{"formula": "NiCu2Zn5", "sg": "I4/mmm, #139", "case": "(001) surface plane, terminated by NiZn over 2 Zn", "xc": "r2SCAN", "workfunction [eV]": 4.39}
{"formula": "Ge5Te4S", "sg": "Imm2, #44", "xc": "r2SCAN+rVV10", "distance between the nearest germanium and sulfur atoms [Å]": 2.54, "distance between the nearest germanium and tellurium atoms [Å]": 2.77}
{"formula": "SrTa4O11", "sg": "P6322, #182", "case": "(11-20) surface plane, terminated by 2 O over a half layer of O, 2 Ta, TaO2 and 2 O", "xc": "r2SCAN", "Δz of surface O (positive away from the slab center) [Å]": -0.08}
{"formula": "witherite (barium carbonate)", "sg": "Pnma, #62", "case": "H(i) defect", "xc": "HSE06", "(+/−) CTL above the VBM [eV]": 3.56, "(+/−) CTL below the CBM [eV]": 2.71}
{"formula": "ErFe2Ge2", "sg": "I4/mmm, #139", "case": "(001) surface plane, terminated by a half layer of Er over Ge", "xc": "r2SCAN", "surface energy σ [J/m²]": 1.64}
{"formula": "Mg2(SeO3)F2", "sg": "Pnma, #62", "case": "Cl(O) defect, 4c lattice site at (0.16, 0.25, 0.1) in reduced coordinates", "xc": "r2SCAN with HSE06 band edges", "(+/0) CTL above the VBM [eV]": 3.07, "donor ionization energy (+/0) [eV]": 3.74, "acceptor ionization energy (0/−) [eV]": 4.33, "(0/−) CTL below the CBM [eV]": 2.48}
{"formula": "dicobalt boride", "sg": "Pnma, #62", "case": "(100) surface plane, terminated by a half layer of Co over Co and 2 B", "xc": "r2SCAN", "workfunction [eV]": 4.27}
{"formula": "Hf3ZrO8", "sg": "P1, #1", "case": "Al(Hf) defect, 1a position with (x, y, z) = (0, 0, 0)", "xc": "HSE06", "(+/−) CTL above the VBM [eV]": 1.24, "(+/−) CTL below the CBM [eV]": 4.54}
{"formula": "NaPbYO3", "sg": "P21/m, #11", "xc": "r2SCAN+rVV10", "average volume per atom [Å3/atom]": 15.7}
{"formula": "full-Heusler Pd2HfSn", "case": "(100) surface plane, terminated by HfSn over 2 Pd and, on the other side, terminated by 2 Pd over HfSn", "xc": "r2SCAN", "mean E_surf [J/m²]": 1.64, "tensile surface stress averaged over both faces and all in-plane directions [N/m]": 2.3}
{"formula": "CuSnSbS4", "sg": "Imma, #74", "case": "(011) surface plane, terminated by Sn over Cu and, on the other side, terminated by Cu over 4 S", "xc": "r2SCAN", "mean E_surf [J/m²]": 0.20, "tensile surface stress averaged over both faces and all in-plane directions [N/m]": 0.4}
{"formula": "CuHgInTe3", "sg": "Cm, #8", "case": "(100) surface plane, terminated by HgTe over In", "xc": "r2SCAN+rVV10", "workfunction [eV]": 3.50}